DFT results

At the DFT (LDA) level, the point defect Ga$_\text{Sc}$ (site 2 of 2) in Sc$_2$AlN$_3$ (#59) (1 out of 16) (remark: doubtful: it includes the strain energy of another functional's geometry) shows an energy of substitution of 3.96 eV.
According to DFT-PBEsol, the point defect As$_\text{Te}$ in AgCu$_2$SbTe$_4$ (#121) (1 out of 20) has an energy of substitution of 0.44 eV.
According to r2SCAN+rVV10, the point defect Te$_\text{S}$ (site 7 of 7) in Mg$_3$Pb$_5$S$_7$Se (#8) (1 out of 21) has an energy of substitution of 1.09 eV.
According to optB88-vdW, the point defect Sn$_\text{Al}$ in V$_2$Ir$_3$Al (#123) (1 out of 4) (remark: doubtful: it includes the strain energy of another functional's geometry) has an energy of substitution of 3.30 eV.
At the PET-OMat-S (machine-learned potential) level, the point defect Al$_\text{Mn}$ in defect chalcopyrite manganese gallium selenide (1 out of 5) shows an energy of substitution of -0.71 eV.
According to r2SCAN+rVV10, Ru substituting for Co (next to 4 Al, 4 Co and 4 Ta) in TaNbCo3Al3 (P4mm) (1 in 12) (remark: doubtful: it includes the strain energy of another functional's geometry) has an energy of substitution of -0.91 eV.
At the DFT-PBEsol level, H substituting for O (5-fold site) in BaAl2O4 (P6322) (1 in 24) shows an energy of substitution of 6.19 eV.
According to vdW-DF2, the point defect Cd$_\text{In}$ in La$_6$In$_2$C (#225) (1 out of 8) (remark: doubtful: it includes the strain energy of another functional's geometry) has an energy of substitution of 0.53 eV.
According to PET-OMAD-S (machine-learned potential), the point defect Au$_\text{Zn}$ in Y$_2$Pd$_4$ZnSi$_3$ (#115) (1 out of 4) has an energy of substitution of 0.57 eV.
According to DFT-PBEsol, the point defect Bi$_\text{Sb}$ in ordered HfSb$_{0.25}$As$_{0.5}$P$_{0.25}$ (#187) (1 out of 4) has an energy of substitution of 0.75 eV.
At the PET-OMat-S (machine-learned potential) level, the point defect Li$_\text{Cd}$ in Rb$_2$SrCdAs$_2$ (#115) (1 out of 4) shows an energy of substitution of 0.14 eV.
According to PET-OMAD-S (machine-learned potential), Cd substituting for In in Ag7In (Fm-3m) (1 in 4) has an energy of substitution of -0.02 eV.
At the DFT-HSE06 level, the point defect Bi$_\text{Sc}$ in scheelite scandium vanadate (1 out of 8) shows an energy of substitution of 6.65 eV.
According to SevenNet-l3i5 (machine-learned potential), the point defect Mo$_\text{Zr}$ in ZrSe$_3$ (zirconium triselenide) (#11) (1 out of 12) (remark: doubtful: it includes the strain energy of another functional's geometry) has an energy of substitution of 3.60 eV.
According to DFT-PBEsol, the point defect Lu$_\text{Ca}$ in ilmenite-type calcium stannate (1 out of 8) has an energy of substitution of 0.05 eV.
According to SCAN, the point defect Sc$_\text{Al}$ in A15 Mo$_3$Al (#223) (1 out of 8) (remark: doubtful: it includes the strain energy of another functional's geometry) has an energy of substitution of 1.96 eV.
According to PET-OMat-S (machine-learned potential), the point defect Ca$_\text{Mg}$ in SrMg$_2$Rh (#63) (1 out of 16) has an energy of substitution of 0.32 eV.
At the r2SCAN+D4 level, the point defect Sb$_\text{Te}$ (site 3 of 7) in Cd$_3$Zn$_4$Te$_7$ (#1) (1 out of 14) (remark: doubtful: it includes the strain energy of another functional's geometry) shows an energy of substitution of 1.66 eV.
At the DFT-HSE06 level, the point defect Sn$_\text{Bi}$ in Mg$_2$ScBiO$_6$ (#146) (1 out of 4) (remark: doubtful: it includes the strain energy of another functional's geometry) shows an energy of substitution of -0.10 eV.
At the DFT-PBEsol level, the point defect Te$_\text{P}$ (site 1 of 2) in ordered AlP$_{0.4}$As$_{0.4}$Sb$_{0.2}$ (#8) (1 out of 10) shows an energy of substitution of 1.19 eV.
At the DFT-HSE06 level, As substituting for S (site 3 of 3) in TiSn3S7Se (R3m) (1 in 14) (remark: doubtful: it includes the strain energy of another functional's geometry) shows an energy of substitution of 1.84 eV.
According to DFT-r2SCAN, the point defect Mg$_\text{Zr}$ in BaZrO$_3$ (barium zirconate) (#140) (1 out of 8) (remark: doubtful: it includes the strain energy of another functional's geometry) has an energy of substitution of 7.87 eV.
According to DFT-HSE06, the point defect Sr$_\text{Ba}$ in BaCaZnSe$_3$ (#63) (1 out of 6) (remark: doubtful: it includes the strain energy of another functional's geometry) has an energy of substitution of 0.39 eV.
At the TM level, the point defect Cl$_\text{O}$ in La$_3$GaO (#221) (1 out of 8) (remark: doubtful: it includes the strain energy of another functional's geometry) shows an energy of substitution of 4.42 eV.